1. Si(110):H with one H on every top-layer Si atom, after uptake of 3.2 HCl per nm², cell area 1.25 nm²: r2SCAN+rVV10 (remark: a rebuilt layer, which a real surface needn't reach; this method missed its lab check on level shifts) shift of the vacuum level from the unmodified surface (against the potential deep in the slab) 0.46 eV
2. (0001)-oriented α-quartz SiO$_{2}$ with 2 Cl in place of each of 0.7 O atoms per nm² of its originally bare, siloxane-bridged surface, cell area 1.44 nm²: RPBE//r2SCAN+rVV10 shift of the vacuum level from the unmodified surface (against the potential deep in the slab) 0.01 eV
3. initially bare amorphous HfO2, after replacing 0.8 O per nm² by 2 Cl each, 1.20 nm² cell: r2SCAN+rVV10 (remark: one patch of a glass that a learned potential made) shift of the vacuum level from the unmodified surface (against the potential deep in the slab) 0.50 eV
4. AlN(10-10), with one F on each top Al and one H on each top N, after adsorbing 4.3 HF per nm², 0.93 nm² cell: RPBE//r2SCAN+rVV10 (remark: a rebuilt layer, which a real surface needn't reach) shift of the vacuum level from the unmodified surface (against the potential deep in the slab) -0.80 eV
5. rearranged model of amorphous Al$_{2}$O$_{3}$ with OH termination in which chlorine replaces 3.6 OH groups per square nanometer, cell area 1.11 nm²: HSE06//r2SCAN+rVV10 (remark: a rebuilt layer, which a real surface needn't reach; one patch of a glass that a learned potential made) shift of the vacuum level from the unmodified surface (against the potential deep in the slab) 2.38 eV